First-principles data

Ta$_{2}$VGeSi$_{5}$ [C2]; r²SCAN; average distance from the V site to its 10 nearest neighbors 2.656 Å
In$_{3}$GaN$_{2}$SbP [Cm]; PBEsol; B$_{0}$ 81 GPa
Hf$_{4}$CO$_{3}$ [P4/mmm]; mBEEF; E$_{form}$ -1.93 eV atom⁻¹
KC$_{2}$N$_{2}$Br [C2/m]; PET-MAD-S 1.6 (machine-learned potential); min. optical phonon freq. at Γ (imag. as negative) -100.9 cm-1
Cu3Au-type Pt$_{3}$In, +0.75% axial strain in the [111] direction; PET-OMAD-S (machine-learned potential) (remark: without LO-TO splitting); highest phonon wavenumber at q = 0 (without LO–TO splitting) 184 cm-1
Ta5Co [P4/mmm]; PBEsol+DMFT; largest lasting magnetic moment of any d shell in the paramagnetic regime 0.297 Bohr magnetons; largest equal-time local magnetic moment of any d shell 1.519 Bohr magnetons; quasi-particle mass in units of the bare band mass 1.116
beta-tungsten monoboride [Cmcm]; HSE06; E$_{form}$ -0.37 eV atom⁻¹; vs measured: WB (tetragonal, I41/amd): formation enthalpy = -66.1 kJ/mol (298 K)
Cu2HfAs2 [P-3m1]; MACE-MPA-0 (machine-learned potential); shear modulus (VRH average) 29.68 GPa; E$_{VRH}$ 81.40 GPa; C$_{11}$ 170.0 GPa; C$_{12}$ 80.46 GPa; C$_{13}$ 70.10 GPa; C$_{33}$ 167.5 GPa
W$_{3}$Rh [Pm$\bar{3}$n]; HSE03+SOC; calculated band gap E$_{g}$ 0.00 eV
A15 Mo3Pt [Pm-3n]; HSE06; calculated band gap E$_{g}$ 0.00 eV; vs measured: band gap = 0 eV (A15, a metal, no gap)
ordered InSb$_{0.25}$As$_{0.75}$ [Pm$\bar{3}$m]; r²SCAN; cell length a 5.799 Å; mass density 6.861 g/cm³; ⟨d$_{NN}$⟩ 2.900 Å
BeO [F-43m], at 8 GPa; PBEsol; calculated lowest direct bandgap 7.835 eV; vs measured: BeO (P63mc) at ambient pressure: band gap = 10.6 eV
LiCa$_{4}$B$_{3}$N$_{6}$ [Im$\bar{3}$m], constrained to the LiSr$_{4}$B$_{3}$N$_{6}$ lattice; PBEsol (remark: without LO-TO splitting); highest phonon wavenumber at q = 0 (without LO–TO splitting) 1639 cm-1
Sr$_{2}$TaNO$_{3}$ [Cmcm], -2.4% (010) biaxial strain; PBEsol (remark: without LO-TO splitting); highest phonon wavenumber at q = 0 (without LO–TO splitting) 998 cm-1
Al2In [C2/m]; r²SCAN; min. optical phonon freq. at Γ (imag. as negative) 71.95 cm-1
NbMoCN [R3m]; rMS-RPBEl; calculated band gap E$_{g}$ 0.00 eV
thortveitite-type scandium disilicate, +1.2% (001) biaxial strain; r²SCAN; min. optical phonon freq. at Γ (imag. as negative) 138.6 cm-1; average high-frequency dielectric constant 3.339; orientationally averaged refractive index in the long-wavelength limit 1.827; vs measured: unstrained Sc2Si2O7 (C2/m): refractive index = 1.754 (at 589 nm, least principal value)
Ga$_{3}$Al$_{2}$P$_{4}$Sb [R3m]; LDA (remark: doubtful: it includes the strain energy of another functional's geometry); E$_{form}$ -0.40 eV atom⁻¹
In$_{3}$Al$_{2}$P$_{3}$As$_{2}$ [R3m]; GFN1-xTB (tight binding); min. optical phonon freq. at Γ (imag. as negative) 22.74 cm-1
HfZrMn$_{2}$Fe$_{2}$P$_{4}$ [C222]; RPA@r²SCAN; E$_{form}$ -0.78 eV atom⁻¹
LaCr2Si2C [P4/mmm], +0.5% uniaxial strain along [001]; r²SCAN; calculated band gap E$_{g}$ 0.00 eV
HfTaC$_{2}$ [Pmmn]; r²SCAN; resistivity ρ at 300 K 21.3 μΩ-cm
Zr$_{2}$AuGa [Pmmm]; HSE06; DOS within ~0.2 eV of E$_{F}$ 0.572 states/eV per atom; Fermi-surface average of v$_{F}$ 5.308 10⁵ m/s; shear modulus (VRH average) 56.15 GPa; E$_{VRH}$ 146.9 GPa; Poisson's ratio (Hill) 0.308; speed of sound (longitudinal, polycrystalline) 4.554 km/s
HfVS2Te2 [P-3m1]; rVV10; DOS within ~0.2 eV of E$_{F}$ 0.700 states/eV per atom; spin polarization near E$_{F}$ 65.84 %; shear modulus (VRH average) 13.68 GPa; E$_{VRH}$ 36.94 GPa; C$_{11}$ 66.07 GPa; C$_{12}$ 46.83 GPa